chalcopyrite AgAlS2 in I-42d
functional: PET-OMAD-S (machine-learned potential)
B0: 71 GPa

Zr3Ir2Si4 in C2/m
functional: DFT-PBEsol
average volume per atom: 16.2 Å3/atom

Ga5Sb2AsS3 in Pmm2
functional: hybrid DFT (HSE06)
theoretical bandgap: 0.93 eV

MgZrF6 in P4/mmm, 33% unlike-species pairs, P4/mmm ordering
functional: HISS
remark: doubtful: it includes the strain energy of another functional's geometry
energy per atom referenced to the Fm-3m atomic arrangement: 294.5 meV atom⁻¹